{"compound": "Al5Ni2PtCo2", "space_group": "No. 99", "system": "P4mm chemical order, 27% hetero-pairs", "method": "mBEEF", "remark": "doubtful: it includes the strain energy of another functional's geometry", "E_rel (reference: P4mm ordering, 9% unlike pairs) [meV per atom]": 4.273}